{"compound": "NiGe", "system": "(10-10) film, about 10 Å thick", "method": "r²SCAN", "density of states within about 0.2 eV of the Fermi energy [states/eV per atom]": 0.612}